DFT results

[transition-state theory on r2SCAN+rVV10] amorphous SiO2 film surface with an areal OH density of 4.1/nm², reaction O-[C4H12NSi]* + MoCl5 → O-MoCl4* + [C4H12NSi]Cl at a full inhibitor layer of bis(dimethylamino)dimethylsilane (bound by SiMe2(NMe2)2 + H* → SiC4H12N* + C2H7N; 2.1 per nm²), less one molecule per cell,, 1.45 nm² slab cell, gas phase at 10 Pa (remark: not checked against measurements; one patch of a glass that a learned potential made; the reference layer relaxed to a lower form; the slab has a lower form; with estimated vibrations): log10 of the net rate per site in s⁻¹ at 250 °C, for this reaction in the absence of competing ones = -14.8, log10 of the net rate per site in s⁻¹ at 400 °C, for this reaction in the absence of competing ones = -11.6, log10 of the net rate per site in s⁻¹ at 550 °C, for this reaction in the absence of competing ones = -9.6